Computed values

At the LDA level, MgCu$_{2}$Sn$_{2}$ [C2/m, no. 12] shows an electronic DOS in a window of about ±0.2 eV centered on the Fermi energy of 0.298 states/eV per atom. According to PBEsol, FeCo$_{2}$PtN [P4/mmm, no. 123] has an electronic DOS in a window of about ±0.2 eV centered on the Fermi energy of 0.834 states/eV per atom, a spin polarisation of the electronic states near the Fermi level of -58.75 %, an isotropic shear modulus μ (Hill approximation) of 122.2 GPa, a VRH Young's modulus of 316.9 GPa, a stiffness matrix element C11 of 463.2 GPa and a stiffness matrix element C12 of 174.8 GPa. According to PBEsol, Ca2Pd3Ga [R-3m] has an electronic DOS in a window of about ±0.2 eV centered on the Fermi energy of 0.398 states/eV per atom, an isotropic shear modulus μ (Hill approximation) of 38.87 GPa, a VRH Young's modulus of 103.1 GPa, a stiffness matrix element C11 of 169.2 GPa, a stiffness matrix element C12 of 58.54 GPa and a stiffness matrix element C13 of 64.36 GPa. At the vdW-DF-cx level, ScPt$_{2}$Ag [I4/mmm, no. 139] (with the lattice vectors of ScPt$_{2}$Zn) shows an electronic DOS in a window of about ±0.2 eV centered on the Fermi energy of 0.310 states/eV per atom and an average electron speed at the Fermi level of 6.432 10⁵ m/s. At the r2SCAN level, ordered Hf$_{0.5}$Ti$_{0.5}$Al [P4/mmm, no. 123] shows an electronic DOS in a window of about ±0.2 eV centered on the Fermi energy of 0.718 states/eV per atom, an average electron speed at the Fermi level of 4.581 10⁵ m/s, a ħω_p (directional average) of 5.197 eV, an in-plane Drude plasma frequency of 5.391 eV, a c-axis Drude plasma frequency of 4.787 eV and a direction-averaged resistivity scaling figure of merit (ρ$_{0λ}$) of 9.440 10⁻¹⁶ Ω m². At the LDA level, TiSi [Cmcm, no. 63] shows an electronic DOS in a window of about ±0.2 eV centered on the Fermi energy of 0.367 states/eV per atom and an average electron speed at the Fermi level of 3.418 10⁵ m/s. According to TM, B4N2PAs [R3m] has an electronic DOS in a window of about ±0.2 eV centered on the Fermi energy of 0.035 states/eV per atom. At the HSEsol+SOC level, PdInSb [P3m1] shows an electronic DOS in a window of about ±0.2 eV centered on the Fermi energy of 0.337 states/eV per atom and an average electron speed at the Fermi level of 10.38 10⁵ m/s. At the LDA level, W2PtPd3 [Pmm2] shows an electronic DOS in a window of about ±0.2 eV centered on the Fermi energy of 0.566 states/eV per atom. At the PBEsol level, Sc2Te [P4/nmm] shows an electronic DOS in a window of about ±0.2 eV centered on the Fermi energy of 0.970 states/eV per atom, an isotropic shear modulus μ (Hill approximation) of 36.80 GPa, a VRH Young's modulus of 92.01 GPa, a stiffness matrix element C11 of 98.17 GPa, a stiffness matrix element C12 of 55.91 GPa and a stiffness matrix element C13 of 44.70 GPa. At the PBEsol+SOC level, MgGeN$_{2}$ [P6$_{3}$/mmc, no. 194] (with the lattice vectors of FeGeN$_{2}$) shows an electronic DOS in a window of about ±0.2 eV centered on the Fermi energy of 0.622 states/eV per atom. At the LDA level, V$_{3}$Si$_{2}$ [P4/mbm, no. 127] shows an electronic DOS in a window of about ±0.2 eV centered on the Fermi energy of 0.902 states/eV per atom. At the PBEsol level, Ti$_{2}$CoAl$_{3}$ [R$\bar{3}$m, no. 166] shows an electronic DOS in a window of about ±0.2 eV centered on the Fermi energy of 1.044 states/eV per atom, an isotropic shear modulus μ (Hill approximation) of 99.37 GPa, a VRH Young's modulus of 241.6 GPa, a stiffness matrix element C11 of 265.2 GPa, a stiffness matrix element C12 of 67.07 GPa and a stiffness matrix element C13 of 83.44 GPa. At the LAK level, SrTi$_{2}$Ir$_{3}$ [P4/mmm, no. 123] (with the lattice vectors of LaTi$_{2}$Ir$_{3}$) shows an electronic DOS in a window of about ±0.2 eV centered on the Fermi energy of 0.550 states/eV per atom. At the HSE06 level, Mg2NiCu3 [R-3m] shows an electronic DOS in a window of about ±0.2 eV centered on the Fermi energy of 0.252 states/eV per atom. According to r²SCAN+SOC, CaPd$_{3}$B [P4mm, no. 99] has an electronic DOS in a window of about ±0.2 eV centered on the Fermi energy of 0.341 states/eV per atom. According to HISS, TiTa$_{4}$ [R$\bar{3}$m, no. 166] ((0001) biaxial strain, ε$_{∥}$ = -3.6%, ε$_{⊥}$ = 0) has an electronic DOS in a window of about ±0.2 eV centered on the Fermi energy of 0.945 states/eV per atom, a strain energy of 74.92 meV/atom and a mean in-plane stress σ$_{∥}$ (positive = tensile) of -20.05 GPa. At the TASK level, CaLu$_{2}$S$_{3}$ [P$\bar{3}$m1, no. 164] shows an electronic DOS in a window of about ±0.2 eV centered on the Fermi energy of 0.267 states/eV per atom. According to HSE06, BaCaZnCd [F$\bar{4}$3m, no. 216] has an electronic DOS in a window of about ±0.2 eV centered on the Fermi energy of 0.639 states/eV per atom and an average electron speed at the Fermi level of 5.172 10⁵ m/s. At the r2SCAN level, AuPt [P$\bar{6}$m2, no. 187] shows an electronic DOS in a window of about ±0.2 eV centered on the Fermi energy of 1.156 states/eV per atom and an average electron speed at the Fermi level of 3.295 10⁵ m/s. At the PBEsol level, Zr$_{2}$NS [P6$_{3}$/mmc, no. 194] (with the lattice vectors of Zr$_{2}$CS) shows an electronic DOS in a window of about ±0.2 eV centered on the Fermi energy of 0.407 states/eV per atom. At the TPSS level, Mg$_{2}$LiNi [P4/mmm, no. 123] (with the lattice vectors of Mg$_{2}$PdNi) shows an electronic DOS in a window of about ±0.2 eV centered on the Fermi energy of 0.467 states/eV per atom and a highest spin magnetic moment among all atomic sites of 0.000 μB. At the HISS level, YTaGe [P4/nmm, no. 129] shows an electronic DOS in a window of about ±0.2 eV centered on the Fermi energy of 0.793 states/eV per atom. At the rev-vdW-DF2 level, Ca$_{2}$Ge$_{4}$AsP$_{3}$ [Pm, no. 6] (+6.75% shear, axes [010] and [001]) shows an electronic DOS in a window of about ±0.2 eV centered on the Fermi energy of 0.069 states/eV per atom, a strain energy of 17.86 meV/atom and a σ$_{shear}$ of 3.838 GPa.